Simulation summary

When a neutral Ga vacancy (next to 6 Ga, 4 Hf and 2 Ti) in HfTiGa4 (I-4m2) (24-atom cell, from the pure elements) is calculated with DFT-PBE, the formation enthalpy is 1.74 eV.
When a Si_{Ge}^{0} center in GeSi4 (R-3m) (Ge-rich limit, 30-atom supercell) is calculated with DFT-PBE, the formation enthalpy is -0.07 eV.
When a W_{Mo}^{0} center (site 2 of 2) in Mo3Te8W (Imm2) (relative to the pure elements, supercell of 24 atoms) is calculated with r2SCAN+rVV10 (remark: doubtful: it includes the strain energy of another functional's geometry), the formation enthalpy is 0.68 eV.
When a neutral As-on-P antisite in Al4AsSb2P (Pm) (32-atom cell, from the pure elements) is calculated with vdW-DF (remark: doubtful: it includes the strain energy of another functional's geometry), the formation enthalpy is 0.27 eV.
When a V_{Se}^{0} center (site 3 of 3) in MoSSe3W (P3m1) (relative to the pure elements, supercell of 24 atoms) is calculated with DFT (LDA) (remark: doubtful: it includes the strain energy of another functional's geometry), the formation enthalpy is 3.17 eV.
When a V_{Ni}^{0} center (site 1 of 2) in CoNi3Si8 (Cmmm) (relative to the pure elements, supercell of 24 atoms) is calculated with DFT-PBEsol, the formation enthalpy is 2.63 eV.
When a neutral Mo vacancy in 2H-MoSe2 (P63/mmc) (24-atom cell, Mo-rich) is calculated with PBE+D3(BJ), the formation enthalpy is 5.26 eV.
When a V_{In}^{0} center in Cu2InO4Sc (P-3m1) (relative to the pure elements, supercell of 32 atoms) is calculated with DFT-PBEsol, the formation enthalpy is 6.04 eV.
When a Si_{Ge}^{0} center (site 2 of 2) in CGeSi2 (P3m1) (relative to the pure elements, supercell of 32 atoms) is calculated with RPBE (remark: doubtful: it includes the strain energy of another functional's geometry), the formation enthalpy is -0.48 eV.
When a V_{Hf}^{0} center in HfRh3 (Pm-3m) (Rh-rich limit, 32-atom supercell) is calculated with DFT-PBE (remark: doubtful), the formation enthalpy is 2.65 eV.
When a Nb_{i}^{0} center in niobium phosphide (I41md) (P-rich limit, 36-atom supercell) is calculated with r2SCAN+SOC (remark: doubtful: it includes the strain energy of another functional's geometry), the formation enthalpy is 8.38 eV.
We ran DFT-PBEsol on a Zn_{Mg}^{0} center in MgS2Se2Zn3 (P3m1) (relative to the pure elements, supercell of 32 atoms) and found that its formation enthalpy is 1.20 eV.
When a H_{i}^{0} center in 1T-platinum ditelluride (Te-rich limit, 27-atom supercell) is calculated with MACE-MPA-0 (machine-learned potential) (remark: doubtful: it includes the strain energy of another functional's geometry), the formation enthalpy is 0.96 eV.
We ran SevenNet-0 (machine-learned potential) on a neutral La-on-Rb antisite in RbLaS2 (R-3m) (under -2% of biaxial strain in the (0001) plane, 28-atom cell, from the pure elements) and found that its formation enthalpy is -0.38 eV.
We ran DFT-PBEsol on a V_{Si}^{0} center (4-fold site) in CoNiSi4 (R-3m) (relative to the pure elements, supercell of 24 atoms) and found that its formation enthalpy is 2.29 eV.
We ran DFT-r2SCAN on a Sc_{Mg}^{0} center in spinel magnesium scandium sulfide (relative to the pure elements, supercell of 28 atoms) and found that its formation enthalpy is -0.18 eV.
When a neutral Ge-on-Hf antisite in HfGeO4 (Cmmm) (under -0.8% of biaxial strain in the (010) plane (on the ordered crystal's own axes), 24-atom cell, from the pure elements) is calculated with PW91 (remark: doubtful: it includes the strain energy of another functional's geometry), the formation enthalpy is 5.60 eV.
We ran DFT-r2SCAN on a V_{O}^{0} center (site 2 of 3) in Al5LiO8 (Pmna) (relative to the pure elements, supercell of 28 atoms) (remark: doubtful: it includes the strain energy of another functional's geometry) and found that its formation enthalpy is 7.24 eV.
We ran DFT-PBEsol on a neutral N interstitial in Ba3Sr (P63/mmc) (24-atom cell, Sr-rich) and found that its formation enthalpy is -1.16 eV.
We ran PET-MAD-S 1.6 (machine-learned potential) on a Ti_{Zr}^{0} center (site 2 of 2) in HfN5Ti2Zr2 (Cm) (relative to the pure elements, supercell of 30 atoms) and found that its formation enthalpy is 0.03 eV.
We ran PET-OMat-S (machine-learned potential) on a Sb_{i}^{0} center in BaPtSb (P-6m2) (relative to the pure elements, supercell of 24 atoms) and found that its formation enthalpy is 1.38 eV.
We ran PET-OMat-S (machine-learned potential) on a V_{Sc}^{0} center (site 1 of 2) in Au2GeSc2Sn (P-4m2) (relative to the pure elements, supercell of 24 atoms) and found that its formation enthalpy is 2.99 eV.
When a V_{N}^{0} center (site 8 of 8) in Ge2N8Si3Zr (Pm) (relative to the pure elements, supercell of 42 atoms) is calculated with DFT-PBEsol, the formation enthalpy is 2.88 eV.
We ran SevenNet-l3i5+D3(BJ) (machine-learned potential) on a neutral Mg-on-Zn antisite in MgZnO2 (P-4m2) (32-atom cell, from the pure elements) and found that its formation enthalpy is -2.44 eV.